rev-vdW-DF2 gives bismuth substituting for iridium in trigonal Ge4Ir (P3121) (substituted fraction x = 1/6) (remark: doubtful: it includes the strain energy of another functional's geometry) a substitution energy of 3.00 eV.

HSE06 hybrid DFT predicts that namansilite (NaMnSi2O6) has a computed energy band gap of 2.93 eV.

r2SCAN+D3(BJ) gives neutral In on the Ga site (In(Ga)) (site 2 of 3) in In3Ga3Se5Te (P3m1) (48-atom supercell, referenced to the pure elements) a formation energy of -0.03 eV.

r2SCAN meta-GGA gives a Mg2Tl(10-10) slab (P-62m) (thickness t = 21.1 Å) a workfunction of 3.86 eV.

HSE06 hybrid DFT gives V10Mo (C2/m) (remark: doubtful: it includes the strain energy of another functional's geometry) an E_form of -0.03 eV atom⁻¹.

HSE06 hybrid DFT gives a neutral vacancy on the Pd sublattice (V(Pd)) (next to 6 Ni and 6 Pd) in Pd3Ni2 (C2/c) (30-site supercell) (remark: doubtful: the cells may be in different spin or electronic states, so their differences needn't come from the stated change) a density of electronic states g(E) within roughly 0.4 eV on either side of the Fermi level of 0.342 states/eV per atom, an electron spin polarization in an energy window around EF of -39.22 %, a M_tot per cell of 16.48 μ_B and a largest local magnetic moment (spin contribution) of 1.511 μ_B.

HSE06+D3(BJ) gives a substitutional Pb impurity at the Ga site (Pb(Ga)) (site 2 of 2) in ordered In0.5Ga0.5Se (Pmm2) (1 in every 8 substituted) a computed widest DOS gap near the Fermi level EF of 0.413 eV and a computed gap between the highest occupied and lowest unoccupied levels of 0.000 eV.

HSE06 hybrid DFT predicts that a substitutional Fe impurity at the Cu site (Fe(Cu)) in Mg5CuO6 (C2/m) (1 in every 4 substituted) (remark: doubtful) has a computed widest DOS gap near the Fermi level EF of 2.037 eV.

rVV10 gives a neutral I vacancy in Mn2Cl2BrI (Cm) (24-atom cell, from the pure elements) (remark: doubtful) a formation energy of 2.54 eV.

r2SCAN meta-GGA predicts that the (100) surface of MgHg4Se5 (I-4m2) (4.3 Å film) has a surface energy of 0.20 J m-2.

r2SCAN meta-GGA gives a substitutional K impurity at the Ba site (K(Ba)) in BaPd5 (P6/mmm) (1 in every 6 substituted) (remark: doubtful: two programs disagree under PBEsol) a substitution energy of 2.42 eV.

r2SCAN meta-GGA gives a neutral vacancy on the Sn sublattice (V(Sn)) in Zr3Nb2Sn3 (P63/mcm) (32-site supercell) a density of electronic states g(E) within roughly 0.4 eV on either side of the Fermi level of 0.662 states/eV per atom.

DFT (PBEsol) gives Fr2Pd3Te4 (Fmmm) a wavenumber of the lowest-lying optical phonon at the Brillouin zone centre (negative if imaginary) of 33.13 1/cm.

DFT-LDA predicts that a NaLiZnTe2(11-20) slab (P3m1) (thickness t = 8.8 Å) (remark: doubtful: it includes the strain energy of another functional's geometry) has a surface energy of 0.35 J m-2.

r2SCAN meta-GGA gives Mg substituting for Sc in Sc4Ru3In (P4/mmm) (1 in 16) a substitution energy of 1.18 eV.

r2SCAN+rVV10 gives Li substituting for Zn in CdZnI4 (P-4m2) (1 in 4) a computed widest DOS gap near the Fermi level EF of 2.741 eV and a computed gap between the highest occupied and lowest unoccupied levels of 0.000 eV.

rVV10 predicts that Cr2WS2Se4 (Cm) has a density ρ of 6.240 g/cm^3, a mean NN distance of 2.449 angstrom and an average bond length from W to its 6 closest atoms of 2.445 angstrom.

HSE06 hybrid DFT predicts that a Mg2ZrO4(010) slab (C2/m) (thickness t = 8.3 Å) has an electron affinity (EA) of 1.94 eV.

r2SCAN+D3(BJ)-ATM gives a substitutional Ag impurity at the Sr site (Ag(Sr)) in tetragonal SrHfO3 (I4/mcm) (1 in every 6 substituted) a M_tot per cell of 1 μ_B and a largest local magnetic moment (spin contribution) of 0.164 μ_B.

DFT (PBEsol) gives a substitutional Zn impurity at the Pd site (Zn(Pd)) (next to 6 Ga and 3 U) in UPdGa (P-62m) (11.1% Zn substitution) a lattice parameter a of 6.800 angstrom, a c of 4.165 angstrom, an avg. dopant–NN distance (9 neighbors) of 2.748 angstrom and a volumetric strain based on volume per atom of 0.436 %.

DFT (PBEsol) predicts that Ra2LaOsO6 (Fm-3m) (remark: not the ground state; doubtful: the moment doesn't fit the electron count, so bands are partly filled on this k-mesh) has a density of electronic states g(E) within roughly 0.4 eV on either side of the Fermi level of 0.279 states/eV per atom, an electron spin polarization in an energy window around EF of 42.31 % and a largest local magnetic moment (spin contribution) of 1.406 μ_B.

PET-MAD-S 1.6 (machine-learned potential) predicts that La2C2N4ClF (Pm) has a Hill-averaged shear modulus GH of 32.58 GPa, a Young's modulus (Voigt–Reuss–Hill average) of 85.43 GPa, a highest Γ-point phonon frequency of the simulation cell of 2013 1/cm, a ν (Hill average) of 0.311, an aggregate compressional wave velocity VP of 5.158 km s⁻¹ and a transverse elastic wave velocity in the polycrystal of 2.700 km s⁻¹.

TASK gives a substitutional Hg impurity at the In site (Hg(In)) in Ba2In2O5 (P4/mmm) (1 in every 8 substituted) a M_tot per cell of 1 μ_B and a largest local magnetic moment (spin contribution) of 0.180 μ_B.

r2SCAN meta-GGA gives a (11-20) film of TaCo2NiSi5 (about 8 Å thick (on the ordered crystal's own axes), with Ir for the outermost Co) a workfunction of 4.71 eV.